diamond cubic Si (Fd-3m), B on Si's site next to Ga on Si's site, charge -1, spin 1/2, about C3v symmetry, nucleus: Si with 4 Si at 2.36 to 2.37 Å, 5.77 Å from the atom with the most spin, mean of 3 alike by PBEsol on HSE06 geometries (remark: probably depends on the cell's size; the isotropic part lacks core polarization) -> isotropic hyperfine interaction with the ²⁹Si nucleus -2.50 MHz, A_dip(²⁹Si) (A∥ = A_iso + 2A_dip) -1.22 MHz